First-principles data

crystal; symmetry; case; theory; remark; result
SnGeSeTe; P21/m; -; optB88-vdW; -; formation energy -0.25 eV/atom
ordered Sc₀.₅In₀.₅N; Pmmn, no. 59; -; DFT (PBEsol); -; formation energy -0.94 eV/atom
ordered In₀.₅Al₀.₅MoO₄; P-3m1, no. 164; +1% biaxial strain in (0001), no Poisson relaxation; r2SCAN meta-GGA; -; "nearest-neighbor distance averaged over all atoms 1.869 Å; minimum first-shell distance around O 1.720 Å; d_max from O to its first coordination shell 1.900 Å"
K₃BrCl₂F₆; C2/m, no. 12; -; r2SCAN meta-GGA; -; "transverse elastic wave velocity in the polycrystal 1.429 km s⁻¹; Θ_D (elastic) 171.7 K"
SrAgCu₂; R-3m, no. 166; -; HSE06 hybrid DFT; -; "D(E) averaged from about 0.2 eV below to about 0.2 eV above E_F 0.321 states/eV per atom; ⟨v_F⟩ 7.764 10⁵ m/s"
SnPt2Se6; P-3m1; at 8 GPa; MGGAC; -; D(E) averaged from about 0.2 eV below to about 0.2 eV above E_F 0.094 states/eV per atom
Cs3Au2I; P4/mmm; -; rSCAN; doubtful: it includes the strain energy of another functional's geometry; formation energy -0.82 eV/atom
TaNbAu10; C2/m; -; PET-OMat-S (machine-learned potential); -; volume 18.0 Å3/atom
ordered Ba₀.₅Sr₀.₅La₂MgO₅; I422, no. 97; -; DFT (PBEsol); -; effective mass of electrons 0.84 m_e
YZn₃; Pm-3m, no. 221; -; WC; -; "D(E) averaged from about 0.2 eV below to about 0.2 eV above E_F 0.797 states/eV per atom; ⟨v_F⟩ 4.905 10⁵ m/s"
Ag₃TaSSe₃; R3m, no. 160; -; PET-OMat-S (machine-learned potential); without LO-TO splitting; maximum zone-center phonon frequency (no LO-TO splitting) 370 cm⁻¹
Be₄Se₃O; P-43m, no. 215; -; r2SCAN+rVV10; -; harmonic average of the effective mass of holes over crystal directions 0.468 m_e
cubic TiS2; Fd-3m; -2.25% biaxial strain in the (110) plane, other dimensions held; DFT (PBEsol); without LO-TO splitting; maximum zone-center phonon frequency (no LO-TO splitting) 395 cm⁻¹
ordered Hf₁.₅Ti₀.₅Rh; P4mm, no. 99; under biaxial strain of -2.25% in the (001) plane; r2SCAN meta-GGA; -; "D(E) averaged from about 0.2 eV below to about 0.2 eV above E_F 0.559 states/eV per atom; energy relative to the unstrained structure 11.66 meV atom⁻¹; avg. in-plane stress (+ = tension) -4.854 GPa"
Ti₃W₂; R-3m, no. 166; -; DFT (PBEsol); without LO-TO splitting; maximum zone-center phonon frequency (no LO-TO splitting) 251 cm⁻¹
PbSb2O6-type CaSb2O6; P-31m; -4.5% biaxial strain in the (0001) plane; DFT (PBEsol); -; "energy relative to the unstrained structure 54.78 meV atom⁻¹; avg. in-plane stress (+ = tension) -14.88 GPa"
Al₃P₂As; C222, no. 21; -; r2SCAN meta-GGA; -; harmonic average of the effective mass of holes over crystal directions 0.330 m_e
TiMoS₂Te₂; P3m1, no. 156; -; PBEsol+DMFT; -; "maximum dynamically screened moment of a d shell in the paramagnetic state 0.118 μ_B; max. d-shell μ_inst 1.778 μ_B"
TiCu2Si; F-43m; -; HSE06 hybrid DFT; -; lowest optical-branch frequency at the BZ center (negative for an imaginary mode) 167.0 cm⁻¹
InBr₂Cl; C2, no. 5; -; rVV10; -; "largest normal-mode wavenumber at the simulation cell's Brillouin-zone center 239.4 cm⁻¹; mixing enthalpy with respect to C2/m InCl₃ and C2/m InBr₃ 2.081 meV atom⁻¹"
Tl2HSBr; P4mm; -; r2SCAN meta-GGA; -; "lowest optical-branch frequency at the BZ center (negative for an imaginary mode) -147.4 cm⁻¹; mean high-frequency relative permittivity 5.613; n_avg (long-wavelength limit, mean over directions) 2.369"
Cu₂MgGeS₂Te₂; Fmm2, no. 42; -; HSE06 hybrid DFT; -; formation energy -0.52 eV/atom
Sr3Al2O6; I4/mmm; +1.6% biaxial strain in the (001) plane, other dimensions held; r2SCAN meta-GGA; -; "nearest-neighbor distance averaged over all atoms 2.050 Å; minimum first-shell distance around O 1.792 Å; d_max from O to its first coordination shell 1.941 Å"
YScCu₂Te₄; P2/m, no. 10; -; PET-OMat-S (machine-learned potential); -; volume 27.5 Å3/atom
SrIrGa₃; I4mm, no. 107; -; DFT (PBEsol); -; formation energy -0.50 eV/atom
Zr₃NiO; Cmcm, no. 63; +2% biaxial strain in (001), no Poisson relaxation; DFT (PBEsol); without LO-TO splitting; maximum zone-center phonon frequency (no LO-TO splitting) 397 cm⁻¹
Nb5Fe; P4/mmm; -0.8% biaxial strain in the (001) plane; HISS; -; total magnetic moment per atom 0.04 μB/atom
ordered Sr₀.₂₅Ca₀.₇₅ClBr; Cm, no. 8; -; BLYP; doubtful: it includes the strain energy of another functional's geometry; mixing enthalpy with respect to P21/m SrClBr and P21/m CaClBr 4.064 meV atom⁻¹
VRh7; Fm-3m; -; DFT (PBEsol); -; bulk modulus B 292 GPa
ordered Mg₀.₅Cd₀.₅S₀.₂₅Te₀.₇₅; Cm, no. 8; -; WC; -; "transverse elastic wave velocity in the polycrystal 1.650 km s⁻¹; Θ_D (elastic) 176.6 K"
Zr₃Co₄Zn; R-3m, no. 166; -; DFT (PBEsol); without LO-TO splitting; maximum zone-center phonon frequency (no LO-TO splitting) 230 cm⁻¹
FeScF₆; R-3, no. 148; -; r2SCANh; -; total magnetic moment per atom 0.62 μB/atom